How well do first-principles methods describe LiInP2O7 (P21)?

Density: calculated: r2SCAN 3.53 g/cm³; HSE06 3.48 g/cm³ | expt.: 3.58 g/cm³ (monoclinic, calculated from lattice parameters)